Calculated properties

ordered Sc₂Se₀.₅S₀.₅Te₂ (Pm) / r2SCAN+D3(BJ) / calculated band gap: 0.86 eV
Ru₄PtNi (P3m1) / r²SCAN / volume per atom: 13.4 Å^3/atom
Cu2InO4 (I41/a) / GGA-PBEsol (remark: doubtful: the average over energy may be far from the value at the Fermi level itself, and can even change the other way) / DOS near E_F (about ±0.4 eV): 0.472 states/eV per atom
Rb2HgSnSe4 (I-42m), on the lattice of K2HgSnSe4 / HSE / effective mass of electrons: 0.25 m_0
CuSb (P21/m) / GGA-PBEsol / volume per atom: 18.2 Å^3/atom
Ta6O (C2/m), at 9 GPa / PET-MAD-S 1.6 (machine-learned potential) / volume per atom: 15.6 Å^3/atom
Ni3AgCuAl3 (Pmm2) / r²SCAN / DOS near E_F (about ±0.2 eV): 0.443 states/eV per atom
Hf₂TiSSe₅ (P3m1), under biaxial strain of +1% in the (0001) plane / r²SCAN / calculated band gap: 0.28 eV